| Crystal | Space group | Functional | Result |
|---|---|---|---|
| Ti4Ir2Pd3 | C2/m, #12 | DFT-r2SCAN | states at the Fermi level per eV per atom of its element (Ti 3d) 1.16; states at the Fermi level per eV per atom of its element (Ir 5d) 0.30; states at the Fermi level per eV per atom of its element (Pd 4d) 0.29 |
| Ru4ZnSi3 | P4/mmm, #123 | DFT-r2SCAN | states at the Fermi level per eV per atom of its element (Ru 4d) 0.71; states at the Fermi level per eV per atom of its element (Zn 3d) 0.041; states at the Fermi level per eV per atom of its element (Si 3p) 0.11 |
| Eu6RuO12 | R-3, #148 | DFT-r2SCAN | states at the Fermi level per eV per atom of its element (Eu 5d) 0.027; states at the Fermi level per eV per atom of its element (Eu 4f) 0.94; states at the Fermi level per eV per atom of its element (Ru 4d) 0.79; states at the Fermi level per eV per atom of its element (O 2p) 0.31 |
| Ti2Fe2CoRhGa2 | P-4m2, #115 | DFT-r2SCAN | states at the Fermi level per eV per atom of its element (Ti 3d) 0.036; states at the Fermi level per eV per atom of its element (Fe 3d) 0.095; states at the Fermi level per eV per atom of its element (Co 3d) 0.15; states at the Fermi level per eV per atom of its element (Rh 4d) 0.011; states at the Fermi level per eV per atom of its element (Ga 4s) 0.00; states at the Fermi level per eV per atom of its element (Ga 4p) 0.008 |
| YPtB4 | I4/mmm, #139 | DFT-r2SCAN | states at the Fermi level per eV per atom of its element (Y 4d) 0.35; states at the Fermi level per eV per atom of its element (Pt 5d) 0.23; states at the Fermi level per eV per atom of its element (B 2p) 0.098 |
| Zr6CuGa2 | P-62m, #189 | DFT-r2SCAN | states at the Fermi level per eV per atom of its element (Zr 4d) 1.16; states at the Fermi level per eV per atom of its element (Cu 3d) 0.14; states at the Fermi level per eV per atom of its element (Ga 4s) 0.020; states at the Fermi level per eV per atom of its element (Ga 4p) 0.37 |
| Mg4IrAg | C2/m, #12 | DFT-r2SCAN | states at the Fermi level per eV per atom of its element (Ir 5d) 0.31; states at the Fermi level per eV per atom of its element (Ag 4d) 0.027 |
| NiIr3 | P4/mmm, #123 | DFT-r2SCAN | states at the Fermi level per eV per atom of its element (Ni 3d) 1.14; states at the Fermi level per eV per atom of its element (Ir 5d) 0.81 |
| LaYAu4 | P4/mmm, #123 | DFT-r2SCAN | states at the Fermi level per eV per atom of its element (La 5d) 0.68; states at the Fermi level per eV per atom of its element (La 4f) 0.12; states at the Fermi level per eV per atom of its element (Y 4d) 0.65; states at the Fermi level per eV per atom of its element (Au 5d) 0.041 |
| Sc2Ni2Rh4P | I4/mmm, #139 | DFT-r2SCAN | states at the Fermi level per eV per atom of its element (Sc 3d) 0.12; states at the Fermi level per eV per atom of its element (Ni 3d) 1.02; states at the Fermi level per eV per atom of its element (Rh 4d) 0.72; states at the Fermi level per eV per atom of its element (P 3p) 0.11 |
| Ag12Zn3Ga | P4/mmm, #123 | DFT-r2SCAN | states at the Fermi level per eV per atom of its element (Ag 4d) 0.044; states at the Fermi level per eV per atom of its element (Zn 3d) 0.004; states at the Fermi level per eV per atom of its element (Ga 4s) 0.095; states at the Fermi level per eV per atom of its element (Ga 4p) 0.62 |
| Ta3SiTe6 | Pnma, #62 | r2SCAN+rVV10 | states at the Fermi level per eV per atom of its element (Ta 5d) 0.85; states at the Fermi level per eV per atom of its element (Si 3p) 0.031; states at the Fermi level per eV per atom of its element (Te 5s) 0.010; states at the Fermi level per eV per atom of its element (Te 5p) 0.15 |